DFT results

When SnNi2P (Pnma) is calculated with r2SCAN meta-GGA, the elastic constant (C11) is 174 GPa, the elastic constant (C12) is 132 GPa, the elastic constant (C13) is 99.9 GPa, the elastic constant (C22) is 208 GPa, the elastic constant (C23) is 98.1 GPa and the elastic constant (C33) is 220 GPa.
When V2TiCrO10 (P-4m2) is calculated with r2SCAN+rVV10, the elastic constant (C11) is 208 GPa, the elastic constant (C12) is 70.4 GPa, the elastic constant (C13) is 32.4 GPa, the elastic constant (C33) is 47.0 GPa, the elastic constant (C44) is 23.0 GPa and the elastic constant (C66) is 49.0 GPa.
We ran HSE06 hybrid DFT on Cd2K3Cl7 (I4/mmm) and found that its calculated band gap is 3.95 eV.
When ScNiRhPt (Pmmm) is calculated with r2SCAN meta-GGA, the mean interband ε2 from 800 to 2500 nm is 33.
We ran r2SCAN meta-GGA on SnPtBa (C2/m) and found that its bulk modulus is 37 GPa.
When CuAu-I AlInAs2 is calculated with r2SCAN+rVV10, the shear modulus is 35.5 GPa, the Young's modulus is 90.7 GPa, the Poisson ratio is 0.28, the density is 4.80 g/cm³, the hydrostatic bulk modulus is 68.6 GPa and the universal anisotropy index is 0.58.
When GaCoAsO (P4/nmm) is calculated with r2SCAN meta-GGA, the formation energy is -0.58 eV/atom.
We ran r2SCAN+rVV10 on InSiSe3 (P-31m) and found that its electrons per atom (filled shells, In 5s) is 1.0, its band centre from the valence band top (filled shells, In 5s) is -5.48 eV, its electrons per atom (filled shells, In 5p) is 1.6, its electrons per atom (filled shells, Si 3p) is 2.4, its electrons per atom (filled shells, Se 4p) is 4.4 and its band centre from the valence band top (filled shells, Se 4p) is -2.33 eV.
We ran r2SCAN meta-GGA on Au6YCa2 (C2/m) and found that its nearest neighbours (Au–Au) is 2.97 Å, its nearest neighbours (Y–Au) is 3.01 Å and its nearest neighbours (Ca–Au) is 3.02 Å.
When In2SrAs (Amm2) is calculated with r2SCAN+rVV10, the quadrupole coupling size (As) is 119 MHz and the highest NQR line (As) is 65.7 MHz.
When Pd6YCa5 (Cmmm) is calculated with r2SCAN meta-GGA, the mean Bader charge (Ca) is 1.33 e, the mean Bader charge (Y) is 1.67 e and the mean Bader charge (Pd) is -1.39 e.
When NiZrAs (Pnma) is calculated with r2SCAN meta-GGA, the states at the Fermi level per eV per atom of its element (Zr 4d) is 0.72, the states at the Fermi level per eV per atom of its element (Ni 3d) is 0.43, the states at the Fermi level per eV per atom of its element (As 4s) is 0.008 and the states at the Fermi level per eV per atom of its element (As 4p) is 0.091.
We ran r2SCAN meta-GGA on arsenopyrite-type RuSbS and found that its mean Bader basin volume (Ru) is 15.9 Å³, its mean Bader basin volume (Sb) is 21.4 Å³ and its mean Bader basin volume (S) is 18.2 Å³.
We ran r2SCAN meta-GGA on NiLa2 (P-62m) and found that its states at the Fermi level per eV per atom of its element (La 5d) is 1.05, its states at the Fermi level per eV per atom of its element (La 4f) is 0.098 and its states at the Fermi level per eV per atom of its element (Ni 3d) is 0.49.
We ran r2SCAN+rVV10 on C7H13IO5 (C2) and found that its field gradient Vzz (I) is 103 ×10²¹ V/m², its field gradient's asymmetry (I) is 0.08, its quadrupole coupling size (I) is 1721 MHz and its highest NQR line (I) is 516 MHz.
We ran r2SCAN meta-GGA on Al4Pd3MgCa2 (P-4m2) and found that its interband ε2 (0.5 eV) is 96, its interband ε2 (0.75 eV) is 48, its interband ε2 (1 eV) is 36, its interband ε2 (1.25 eV) is 24, its interband ε2 (1.5 eV) is 15 and its interband ε2 (2 eV) is 6.5.
We ran r2SCAN+rVV10 on Pt2TeSe (R3m) and found that its field gradient Vzz (Te) is -15.5 ×10²¹ V/m², its field gradient's asymmetry (Te) is 0.00, its field gradient Vzz (Se) is -5.61 ×10²¹ V/m² and its field gradient's asymmetry (Se) is 0.00.
We ran r2SCAN meta-GGA on Mo2Ni6Rh (C2/m) and found that its field gradient Vzz (Mo) is -2.25 ×10²¹ V/m², its field gradient's asymmetry (Mo) is 0.27, its quadrupole coupling size (Mo) is 1.20 MHz, its highest NQR line (Mo) is 0.354 MHz, its field gradient Vzz (Rh) is -8.60 ×10²¹ V/m² and its field gradient's asymmetry (Rh) is 0.06.
When Pd6HfTe (P4/mmm) is calculated with r2SCAN meta-GGA, the bulk modulus is 155 GPa.
When VTiLaO6 (P3) is calculated with r2SCAN meta-GGA, the field gradient Vzz (La) is -7.50 ×10²¹ V/m², the field gradient's asymmetry (La) is 0.00, the quadrupole coupling size (La) is 37.3 MHz, the highest NQR line (La) is 8.00 MHz, the field gradient Vzz (Ti) is 2.44 ×10²¹ V/m² and the field gradient's asymmetry (Ti) is 0.00.
When CdCe2O2Se2 (P4_2/nmc) is calculated with r2SCAN meta-GGA, the field gradient Vzz (Se) is -14.2 ×10²¹ V/m² and the field gradient's asymmetry (Se) is 0.36.
We ran r2SCAN+U on CrMnNa2F7 (P3_121) and found that its net magnetic moment is 0.18 μB/atom.
When LiSrTiF6 (Cc) is calculated with HSE06 hybrid DFT, the calculated band gap is 3.40 eV.
We ran r2SCAN meta-GGA on SnZnMgF6 (P312) and found that its mean electron effective mass is 0.64 m_e.